- InAlSb2 (R3m, No. 160), uniaxial ε_[0001] = -3%, ε_⊥ = 0: GW (G₀W₀@PBE) calculated E_g^dir 0.961 eV
- ScAlN2 (P4/mmm, No. 123), uniaxial ε_[100] = +2%, ε_⊥ = 0: B3LYP calculated E_g^dir 2.251 eV
- cubic perovskite magnesium titanate: GW (G₀W₀@PBE) calculated E_g^dir 2.879 eV; vs experiment: MgTiO3 (geikielite, R-3): band gap 3.7 eV
- Li2TaNbO6 (R3, No. 146): HSEsol calculated E_g^dir 4.993 eV
- Pb3SnTi2O9 (P4mm, No. 99), biaxial ε_∥ = -1%, (001) plane: HSE03 calculated E_g^dir 3.445 eV
- InAl2GaO6 (R3): r²SCAN calculated E_g^dir 4.183 eV
- Na2CdHfO4 (I-4m2, No. 119), under 3 GPa: HSE06@PBE calculated E_g^dir 4.572 eV
- ZrGeO4 (P-4m2), at 6 GPa: LDA calculated E_g^dir 1.055 eV